Simulation summary

Calculations on the reaction OH(surface) + HBr(g) → Br(surface) + H2O(g) on a-HfO2 (initially 6.7 OH/nm²) with 6.7 OH/nm² replaced by Br (surface unit cell of 1.20 nm²) with RPBE//r2SCAN+rVV10 (remark: not checked against measurements; a rebuilt layer, which a real surface needn't reach; one patch of a glass that a learned potential made) yield an average reaction energy from zero to this coverage of -0.07 eV and a mean energy of reaction for raising the coverage from 5.0 per nm² to this value of 0.31 eV. Calculations on the reaction HCl(g) → HCl(surface, split or whole) on Si(111), with one H on each top Si atom, after adsorbing 0.9 HCl per nm² (1.15 nm² cell) with rev-vdW-DF2//r2SCAN+rVV10 (remark: r2SCAN+rVV10 missed its lab check on metals; a rebuilt layer, which a real surface needn't reach) yield an average reaction energy from zero to this coverage of -0.31 eV. With RPBE//r2SCAN+rVV10, we obtain for the reaction HBr(g) → Br(surface) + 1/2 H2(g) on initially bare Cu(110), after adsorbing 11.2 Br per nm² (0.72 nm² cell) (remark: r2SCAN+rVV10 missed its lab check; a rebuilt layer, which a real surface needn't reach) an average reaction energy from zero to this coverage of -0.56 eV. With r2SCAN+rVV10, we obtain for the reaction HI(g) → I(surface) + 1/2 H2(g) on initially clean Al(110) after adsorption of 6.7 I atoms per nm² (surface unit cell of 0.90 nm²) (remark: this method missed its lab check) an average reaction energy from zero to this coverage of -1.59 eV.